Calculated properties

formula, symmetry, case, method, remark, result
Hf5N4, "I4/m, No. 87", "-3.6% biaxial strain parallel to (110), zero out-of-plane strain", DFT-PBEsol, "doubtful: the k-mesh, or the interpolation on it, may be too coarse", density of states within about 0.2 eV of the Fermi level 0.413 states/eV per atom
MgCd2Hg2Te5, C2/m, -, OFR2, -, density of states within about 0.2 eV of the Fermi level 0.443 states/eV per atom
Hg3AlSn4, "Cmmm, No. 65", at the lattice parameters of In3AlSn4, DFT-PBEsol, doubtful, density of states within about 0.2 eV of the Fermi level 0.468 states/eV per atom
Fe6GaSn, "P-6m2, No. 187", -, optB88-vdW, -, density of states within about 0.2 eV of the Fermi level 0.595 states/eV per atom; spin polarisation near the Fermi level -21.00 %; largest spin moment on one atom 2.294 μB
NbPt6Sn, P4/mmm, -, SCAN+rVV10, -, density of states within about 0.2 eV of the Fermi level 0.588 states/eV per atom
ZrTiVSe6, "Cm, No. 8", -, DFT (LDA), -, density of states within about 0.2 eV of the Fermi level 0.569 states/eV per atom; spin polarisation near the Fermi level 67.77 %; largest spin moment on one atom 1.292 μB
CoNi4, I4/m, +3% shear strain between [110] and [001], DFT-HSE06, -, density of states within about 0.2 eV of the Fermi level 0.280 states/eV per atom; spin polarisation near the Fermi level -31.64 %; largest spin moment on one atom 2.137 μB
ScTiZr6, "P-6m2, No. 187", -, DFT-PBEsol, -, density of states within about 0.2 eV of the Fermi level 0.812 states/eV per atom
Hf5Sc2N3, "R-3m, No. 166", -, DFT-PBEsol, -, density of states within about 0.2 eV of the Fermi level 0.794 states/eV per atom
Ti4NiAg, "P4/mmm, No. 123", -, DFT (LDA), -, density of states within about 0.2 eV of the Fermi level 0.712 states/eV per atom
Ba2Ag4Sn3Bi, "P-4m2, No. 115", -, DFT-PBEsol, -, density of states within about 0.2 eV of the Fermi level 0.441 states/eV per atom
Ir7Pt, "Fmm2, No. 42", uniaxially strained by +1.5% along [001], DFT (LDA), -, density of states within about 0.2 eV of the Fermi level 1.310 states/eV per atom